Task: estimate the rev-vdW-DF2 result for a two-dimensional structure of Sc2Sb2Se3Te3 [Cm, no. 8] (2 layers) (remark: doubtful).
Answer: electron affinity 4.24 eV

Q: What does HSE06 hybrid DFT give for a (110)-oriented full-Heusler CsK2Sb surface (12.1 Å film)?
A: The electron affinity is 1.86 eV.
As measured, CsK2Sb (Fm-3m) has an electron affinity of 1.1 eV.

Task: estimate the DFT (PBEsol) result for the (010) surface of BaSI [C2/m] (6.4 Å film).
Answer: electron affinity 2.56 eV

Task: estimate the mBEEF result for a (100)-oriented Hf2NiSi2 surface [P4/mbm, no. 127] (6.1 Å film).
Answer: electron affinity 3.95 eV

Q: What does r2SCAN meta-GGA give for the (110) surface of InGaAs2 [I-42d] (12.5 Å film)?
A: The electron affinity is 4.02 eV.

Q: What does HSE06 hybrid DFT give for a (11-20)-oriented YGaN2 surface [P3m1, no. 156] (5.3 Å film)?
A: The electron affinity is 2.24 eV.

Q: What does DFT-LDA give for a (11-20)-oriented ordered In0.25Al0.75Sb surface [R3m, no. 160] (8.8 Å film)?
A: The electron affinity is 4.06 eV.

Task: estimate the DFT-LDA result for the (10-10) surface of Sr2CdO3 [P-3m1] (15.4 Å film) (remark: doubtful: the cells may differ in a second way, such as a distortion that only some of them made, so their differences needn't come from the stated change).
Answer: electron affinity 2.59 eV